DFT results

compound	space group	case	functional	result	measured
In2PAs	F-43m	-	MACE-MPA-0 (machine-learned potential)	lowest zone-center optical phonon frequency (negative if imaginary) 50.78 cm^-1	-
Ta2NbN3	No. 155	biaxial ε∥ = +1.6%, (10-10) plane	DFT (LDA)	lowest zone-center optical phonon frequency (negative if imaginary) 215.2 cm^-1	-
Pd6GeSi2	No. 189	-	MACE-MPA-0 (machine-learned potential)	lowest zone-center optical phonon frequency (negative if imaginary) 27.60 cm^-1	-
TaNbCN	Pmm2	-	PET-OMat-S (machine-learned potential)	lowest zone-center optical phonon frequency (negative if imaginary) 167.8 cm^-1	-
PbSnO2	No. 99	-	SevenNet-l3i5+D3(BJ) (machine-learned potential)	lowest zone-center optical phonon frequency (negative if imaginary) 95.24 cm^-1	-
rocksalt barium telluride	-	-1.5% [111] uniaxial strain	DFT-PBEsol	lowest zone-center optical phonon frequency (negative if imaginary) 95.37 cm^-1; mean electronic dielectric constant ε∞ 6.379; long-wavelength refractive index n∞ averaged over polarisation directions 2.526	unstrained BaTe (Fm-3m): refractive index 2.44 (at 589 nm); unstrained BaTe (rock-salt, Fm-3m): electronic permittivity 5.66
NbW	No. 65	-	PET-OMat-S (machine-learned potential)	lowest zone-center optical phonon frequency (negative if imaginary) 152.1 cm^-1	-
CrV4TaO12	No. 65	-	PET-OMat-S (machine-learned potential)	lowest zone-center optical phonon frequency (negative if imaginary) -25.13 cm^-1	-